W_V in scheelite-type VYO4 (sublattice concentration 1/4) was studied in TPSS, where its total spin moment per cell equals 1 Bohr magnetons and its max. atomic spin moment m_s equals 0.401 Bohr magnetons.